DFT results

[r2SCAN+rVV10] Si(111) with one H on each top Si atom, etch step Cl2(g) → Cl (on a further Si) + Cl (on a further Si), with the surface's Si-Si and Si-Si parted (the first reaction of Cl2 near the Si-Si back bond of (*Si)SiCl3; once the site has reacted with 2 HCl), 1.15 nm^2 surface supercell (remark: not checked against measurements): E_ads before reaction (negative = bound) = -0.25 eV, reaction energy relative to the separated reactants = -0.84 eV
[HSE06-D3(BJ)//r2SCAN+rVV10 with a ωB97M-V cluster correction] (101) surface of α-cristobalite SiO2 with a single-silanol density of 4.9 nm⁻², etch step (*O)2SiF2 + PF3(g) → (*O)SiF3 + *OPF2 (PF3 breaking the Si-O back bond; once the site has reacted with 1 HF), supercell cross-section 1.63 nm² (remark: not checked against measurements): adsorption energy E_ads before reaction (negative = exothermic) = -0.28 eV, product energy relative to the separated reactants = 0.42 eV